First-principles data

## VOBr, 2D slab, biaxial in-plane strain ε = -0.75%
PBEsol results
average DOS within approximately ±0.2 eV of the Fermi level: 0.806 states/eV per atom
spin polarization near EF: 99.87 %
maximum site-projected spin moment: 1.469 Bohr magnetons
strain-induced change in total energy: 1.305 meV atom⁻¹
avg. in-plane σ2D (tension > 0): -1.135 N/m

## Pd5CoSi2Ge (space group Pm)
MACE-MPA-0 (machine-learned potential) results
bulk modulus B: 167 GPa

## TiW2S3Se3 (space group P3m1)
LDA results
remark: doubtful: it includes the strain energy of another functional's geometry
formation energy from the elements: -0.78 eV atom⁻¹

## rock-salt HfC (space group Fm-3m), sheared by +2.25% between the [001] and [110] axes
LDA results
average DOS within approximately ±0.2 eV of the Fermi level: 0.144 states/eV per atom
strain-induced change in total energy: 3.317 meV atom⁻¹
τ_shear: 4.024 GPa

## YSnGe (space group Cmcm)
MACE-MPA-0 (machine-learned potential) results
V/N: 24.0 Å³/atom

## zinc-blende SnGe
MACE-MPA-0 (machine-learned potential) results
modulus of rigidity (Hill average): 19.15 GPa
aggregate Young's modulus Y (VRH): 51.18 GPa
elastic tensor component C11: 69.74 GPa
elastic tensor component C12: 43.31 GPa
elastic tensor component C44: 24.56 GPa

## hcp Hf (space group P6_3/mmc)
RPBE results
average DOS within approximately ±0.2 eV of the Fermi level: 0.792 states/eV per atom

## W2MoSi6 (space group C222), at 2.5 GPa
PBEsol results
V/N: 13.2 Å³/atom

## LiNbTeO6 (space group R3)
PET-OMat-S (machine-learned potential) results
V/N: 11.9 Å³/atom

## VCoNiSi (space group I-4m2), pressure: 16 GPa
PBEsol results
remark: doubtful
average DOS within approximately ±0.2 eV of the Fermi level: 0.661 states/eV per atom

## MgCd2HgTe4 (space group Cm)
WC results
V/N: 34.4 Å³/atom

## tetragonal ZrO2, -2.25% [110] uniaxial strain
PBEsol results
ε(0): 43.0
lab value: unstrained ZrO2 (tetragonal, P42/nmc): static permittivity 26 (ceramic, 298 K, at 100 kHz)

## MoRe (space group Pm-3m), pressure: 16 GPa
PET-OMat-S (machine-learned potential) results
H − H(P3m1): -109.5 meV atom⁻¹

## In2AlAs3 (space group P3m1)
PET-OMat-S (machine-learned potential) results
formation energy from the elements: -0.29 eV atom⁻¹

## SnSiO4 (space group C222_1)
HSE06@PBE results
calculated VBM–CBM gap: 4.75 eV

## Ge3Si3N8 (space group R-3m), +1.5% equibiaxial strain in (0001)
PBE results
unit-cell parameter a: 5.776 Å
lattice constant c: 13.97 Å
theoretical density: 5.113 g cm⁻³
average nearest-neighbor distance ⟨dNN⟩: 1.925 Å
distance from germanium to the closest atom in its first coordination shell: 1.918 Å
longest center-to-vertex distance in the Ge coordination polyhedron: 1.993 Å